Formula & Symmetry & Theory & Density of states at the Fermi level [per eV per atom] \\
\hline
intermetallic Sc$_{3}$Ir$_{4}$Ga & Pmmm, #47 & DFT (r2SCAN) & 0.13 \\